- Al5AuMoTa in No. 25, biaxial ε_∥ = -0.5%, (100) plane: vdW-DF-cx mean density of states in a window of roughly ±0.2 eV centred on E_F 0.315 states/eV per atom
- TiTa3C4 in No. 221: r²SCAN mean density of states in a window of roughly ±0.2 eV centred on E_F 0.290 states/eV per atom
- IrCr8 in No. 139, [001] axis strained by +3%, remaining dimensions unchanged: MVS mean density of states in a window of roughly ±0.2 eV centred on E_F 1.022 states/eV per atom
- NiCo2La6 in No. 162: GGA-PBEsol mean density of states in a window of roughly ±0.2 eV centred on E_F 1.048 states/eV per atom, polycrystalline shear modulus in the Voigt-Reuss-Hill approximation 10.80 GPa, E_Hill 28.09 GPa, c11 45.44 GPa, c12 17.69 GPa, c13 12.83 GPa
- Pt5Rh in No. 123: DFT-LDA mean density of states in a window of roughly ±0.2 eV centred on E_F 1.824 states/eV per atom
- V3Mo3RhGa in R3: MGGAC mean density of states in a window of roughly ±0.2 eV centred on E_F 1.173 states/eV per atom
- AgPd2Cr in No. 123, under 4 GPa pressure: PBEsol+SOC mean density of states in a window of roughly ±0.2 eV centred on E_F 0.780 states/eV per atom, maximum atom-resolved spin moment 3.212 μB, highest atom-resolved orbital moment m_L in absolute value 0.018 μB
- LaNbP2 in R-3m, on the lattice of LaHfP2: DFT-LDA mean density of states in a window of roughly ±0.2 eV centred on E_F 0.421 states/eV per atom, Fermi velocity averaged over the Fermi surface 3.694 10⁵ m/s
- iron carbodiimide in No. 194: GGA-PBEsol (remark: not the ground state) mean density of states in a window of roughly ±0.2 eV centred on E_F 0.566 states/eV per atom, degree of spin polarisation around E_F -45.58 %, maximum atom-resolved spin moment 3.312 μB
- InB3NP3 in No. 6, under 6 GPa pressure: GGA-PBEsol mean density of states in a window of roughly ±0.2 eV centred on E_F 0.196 states/eV per atom
- ZnCaSi in No. 194: LAK mean density of states in a window of roughly ±0.2 eV centred on E_F 0.169 states/eV per atom
- AgInSe2 in P3m1: GGA-PBEsol (remark: doubtful: the average over energy may be far from the value at the Fermi level itself, and can even change the other way) mean density of states in a window of roughly ±0.2 eV centred on E_F 0.186 states/eV per atom
- Hf4Ni3Zn in P4/mmm: HSE mean density of states in a window of roughly ±0.2 eV centred on E_F 0.518 states/eV per atom
- Cu2Au3Ba in No. 191: HSEsol (remark: doubtful: it relaxed to a cell whose proportions differ from the given one's by over 8%) mean density of states in a window of roughly ±0.2 eV centred on E_F 0.348 states/eV per atom, polycrystalline shear modulus in the Voigt-Reuss-Hill approximation 26.85 GPa, E_Hill 73.78 GPa, c11 125.9 GPa, c12 84.14 GPa, c13 78.12 GPa
- In2CuAu3 in No. 156: v2-sregTM mean density of states in a window of roughly ±0.2 eV centred on E_F 0.327 states/eV per atom
- La4PdCuZn2 in P-6m2: r2SCAN+D3(BJ) mean density of states in a window of roughly ±0.2 eV centred on E_F 1.062 states/eV per atom, polycrystalline shear modulus in the Voigt-Reuss-Hill approximation 16.56 GPa, E_Hill 41.01 GPa, c11 75.99 GPa, c12 37.05 GPa, c13 12.88 GPa
- Ti7Mn2 in C2/m, +0.8% biaxial strain in the (001) plane: vdW-DF-C09 mean density of states in a window of roughly ±0.2 eV centred on E_F 1.048 states/eV per atom
- SnIn2GeP4 in Fmm2, +1.5% biaxial strain in the (001) plane: DFT-LDA mean density of states in a window of roughly ±0.2 eV centred on E_F 0.119 states/eV per atom
- Pt2Ag in I4/mmm: rMS-RPBEl mean density of states in a window of roughly ±0.2 eV centred on E_F 1.172 states/eV per atom, Fermi velocity averaged over the Fermi surface 3.394 10⁵ m/s
- Cu2LuLaO5 in No. 8, +1.2% [010] uniaxial strain: r²SCAN mean density of states in a window of roughly ±0.2 eV centred on E_F 0.277 states/eV per atom, energy relative to the unstrained structure 0.906 meV/atom, σ_uniaxial (tensile > 0) 2.115 GPa
- IrFe3 in No. 194, biaxial ε_∥ = +1.5%, (0001) plane: WC mean density of states in a window of roughly ±0.2 eV centred on E_F 1.252 states/eV per atom
- GaY2CdO in No. 123: HSE mean density of states in a window of roughly ±0.2 eV centred on E_F 0.372 states/eV per atom
- Co2CuIn in P4/mmm: r²SCAN mean density of states in a window of roughly ±0.2 eV centred on E_F 0.637 states/eV per atom, degree of spin polarisation around E_F -51.12 %, maximum atom-resolved spin moment 1.797 μB
- AuPd2Pt in No. 123, biaxial ε_∥ = +1%, (001) plane: r²SCAN mean density of states in a window of roughly ±0.2 eV centred on E_F 1.414 states/eV per atom, Fermi velocity averaged over the Fermi surface 2.724 10⁵ m/s, average in-plane stress (tensile positive) 1.229 GPa
- Fe4AlSi3 in P4/mmm: DFT-LDA mean density of states in a window of roughly ±0.2 eV centred on E_F 0.448 states/eV per atom
- tantalum disulfide in No. 160, under 6 GPa pressure: HSE06+D3(BJ) mean density of states in a window of roughly ±0.2 eV centred on E_F 0.555 states/eV per atom, Fermi velocity averaged over the Fermi surface 3.795 10⁵ m/s
- Sc3Pd2Sn4 in P-6: HSE mean density of states in a window of roughly ±0.2 eV centred on E_F 0.523 states/eV per atom
- CuAg3Co3Rh in No. 115, biaxial ε_∥ = -2.25%, (110) plane: r²SCAN mean density of states in a window of roughly ±0.2 eV centred on E_F 0.773 states/eV per atom, degree of spin polarisation around E_F -66.97 %, maximum atom-resolved spin moment 2.058 μB
- Al2Cr3MoC2 in No. 156: r²SCAN mean density of states in a window of roughly ±0.2 eV centred on E_F 0.673 states/eV per atom, polycrystalline shear modulus in the Voigt-Reuss-Hill approximation 143.6 GPa, E_Hill 349.1 GPa, c11 392.3 GPa, c12 96.71 GPa, c13 122.0 GPa
- Sc8Si in No. 139, lattice parameters set to Hf8Si values: HSE mean density of states in a window of roughly ±0.2 eV centred on E_F 1.225 states/eV per atom
- Fe2CoGe in F-43m, +2% biaxial strain in the (110) plane, other dimensions held: r²SCAN mean density of states in a window of roughly ±0.2 eV centred on E_F 0.748 states/eV per atom, Fermi velocity averaged over the Fermi surface 3.452 10⁵ m/s, degree of spin polarisation around E_F -47.24 %, maximum atom-resolved spin moment 2.852 μB, energy relative to the unstrained structure 12.11 meV/atom, average in-plane stress (tensile positive) 7.711 GPa
- CdScAu in P-62m: GGA-PBEsol mean density of states in a window of roughly ±0.2 eV centred on E_F 0.694 states/eV per atom